First-principles data

With HSE06-D3(BJ)//r2SCAN+rVV10 with a ωB97M-V cluster correction, we obtain for the reaction O-Zr(NMe2)3* + N2H4 → O-Zr(NMe2)2(NHNH2)* + HNMe2 (co-reactant's ligand exchange; following O-H* + Zr(NMe2)4 → O-Zr(NMe2)3* + HNMe2; the grafted Zr is bonded to one O and one OH of the surface) on (101) face of α-cristobalite (SiO₂) bearing 4.9 single silanols (≡Si–OH) per square nanometre (in-plane supercell area of 1.63 nm²) (remark: r2SCAN+rVV10 missed its lab check on barriers; a barrierless path may exist; the starting surface has a lower form) an activation barrier (from the adsorbed state) of 0.90 eV and a transition-state energy (relative to the separated reactants) of -0.01 eV.